Calculated properties

SiOCH, modeled as methylated amorphous SiO2 with 2.8 Si-CH3 and 1.4 OH per nm², reaction O-[C3H9Si]* + Ta(NMe2)5 → O-Ta(NMe2)4* + [C3H9Si]NMe2 (Ta(NMe2)5 = pentakis(dimethylamido)tantalum) at a full inhibitor layer of (dimethylamino)trimethylsilane (bound by SiMe3(NMe2) + H* → SiC3H9* + C2H7N; 0.7 per nm²), surface cell area 1.45 nm², p = 10 Pa by transition-state theory on ωB97M-V//r²SCAN+rVV10 (remark: not checked against measurements; a higher saddle may lie on the way; from a constrained structure, not a true saddle; one patch of a glass that a learned potential made; the slab may have a lower form; with estimated vibrations) -> decadic logarithm of the rate coefficient in s⁻¹ for reaction out of the adsorbed state at 250 °C -10.5
As4Nb5Pd4 (space group I4/m), r2SCAN-relaxed structure by PBEsol -> Sharvin conductance per unit area through the (001) plane 0.331 ×10¹⁵ S/m², Sharvin conductance per unit area through the (100) plane 0.283 ×10¹⁵ S/m², Sharvin conductance per unit area through the (110) plane 0.280 ×10¹⁵ S/m², Sharvin conductance per unit area through the (101) plane 0.326 ×10¹⁵ S/m², Sharvin conductance per unit area through the (111) plane 0.321 ×10¹⁵ S/m²
nitrogen vacancy (V_N) in the vicinity of the Si3N4/Si(001) interface, at a depth of 3.7 Å in amorphous Si3N4 from interface 1, 3-fold coordinated by Si by HSE06 (remark: one site in one model; this method missed its lab check) -> thermodynamic transition level ε(+1/0) relative to the Si valence band maximum 0.60 eV, Ec − E(+1/0), Si 0.53 eV, +1/0 CTL referenced to the VBM of amorphous Si3N4 2.03 eV, (+1/0) charge transition level below the CBM of amorphous Si3N4 2.42 eV, thermodynamic transition level ε(0/-1) relative to the Si valence band maximum 0.75 eV, Ec − E(0/-1), Si 0.38 eV
Cl on the Al site at the coincidence interface between NiAl(110) and Ta-terminated TaN(0001) in the WC structure, one solute per 1.51 nm² of interface, lattice-matched at 13:20 surface cells with a 16.1° twist, mismatch strain of 1.5% and -0.6% taken up by TaN by r2SCAN (remark: this method missed its lab check; an idealized interface, with no sites tried inside the TaN; the host has moments that may be an artifact; the conductor would break within itself first) -> Rice-Wang change in cleavage work per impurity atom (negative when embrittling), impurity left on the NiAl side of the cleaved interface -2.18 eV, solute effect on work of separation, ΔW_sep per unit area, solute on the NiAl cleavage surface -0.23 J/m^2
InGaZnO4 in a low-density amorphous state at 5.24 g/cm³, O atom (bonded to 1 Ga and 3 Zn at 1.85 to 2.43 Å), defect-free, melt-quenched sample 3 by r²SCAN with semicore states (remark: such values missed their lab check; a learned potential made the glass) -> ¹⁷O NMR quadrupolar coupling parameter C_Q 4.12 MHz
a-HfO2 with a surface OH coverage of 6.7 per nm², bis(cyclopentadienyl)dimethylhafnium adsorbed on a full inhibitor layer of bis(dimethylamino)dimethylsilane (bound by SiMe2(NMe2)2 + H* → SiC4H12N* + C2H7N; 1.7 per nm²), surface cell area 1.19 nm², p = 10 Pa by transition-state theory on ωB97M-V//r²SCAN+rVV10 (remark: not checked against measurements; one patch of a glass that a learned potential made; with estimated vibrations) -> log10 θeq of the intact molecule at 250 °C, neglecting reactions -7.5
gas-phase ion-pair formation e⁻ + InMe2(SiCl3) → InMe2⁺ + SiCl3⁻ + e⁻ by B2GP-PLYP-D3(BJ)//ωB97X-D3(BJ) (remark: not checked against measurements) -> thermochemical threshold at 0 K 5.78 eV
CuAl (space group C2/m), antisite disorder, long-range order parameter 0.76, where 1 is ordered and 0 random by PBEsol -> closest Al···Al contact 2.49 Å, closest Al···Cu contact 2.30 Å, closest Cu···Cu contact 2.36 Å
a-Al2O3 with a surface OH coverage of 7.2 per nm², reaction OH* + Hacac → acac* + H2O (Hacac = acetylacetone (enol)), 1.11 nm² periodic slab model by optB88-vdW//r²SCAN+rVV10 (remark: not checked against measurements; one patch of a glass that a learned potential made; other bonds change too; the slab has a lower form) -> reaction energy to the adsorbed products, relative to the separated reactants -1.14 eV, ΔE_rxn (separated reactants → separated products) -0.30 eV, ΔE_des (gaseous product) 0.84 eV
gaseous MnH(CO)3, name: tricarbonylhydridomanganese by ωB97M-V without VV10//ωB97X-D3(BJ) (remark: not checked against measurements; a ground state's spin is unsure) -> mean static electronic polarisability 12.5 Å3
diamond-cubic Ge (space group Fd-3m), In on Ge's site, charge -1, no free-carrier scattering, 1e20 defects/cm³ by HSE06 (partly with r²SCAN force constants) + T-matrix and Boltzmann transport (remark: the same calculation in r2SCAN missed its lab check on dopants that give free carriers) -> average inverse relaxation time for phonon-defect scattering at 0.5 THz 0.015 ns⁻¹, average inverse relaxation time for phonon-defect scattering at 1 THz 0.32 ns⁻¹, average inverse relaxation time for phonon-defect scattering at 1.5 THz 4.7 ns⁻¹, average inverse relaxation time for phonon-defect scattering at 2 THz 90 ns⁻¹, average inverse relaxation time for phonon-defect scattering at 3 THz 40 ns⁻¹, average inverse relaxation time for phonon-defect scattering at 4 THz 9.6 ns⁻¹
organosilicate glass (SiCOH) with 25% of its bridges as Si-CH2-Si (Si32C16O48H32 model), reaction Si-C + H2 → Si-H + H-C of one molecule with one Si-C bond, for one 1.86 Å Si–C bond selected for low transition-state energy, attacked Si coordinated by 1 O and 3 C, leaving C by 2 H and 2 Si, at 99°, 107° and 132° to the breaking bond by rev-vdW-DF2 on r²SCAN+rVV10 geometries (remark: the same calculation in r2SCAN+rVV10 missed its lab check on reaction energies; the glass is a bond-switching model) -> ΔE_rxn (vs. free molecule + empty glass, negative = favourable) 0.42 eV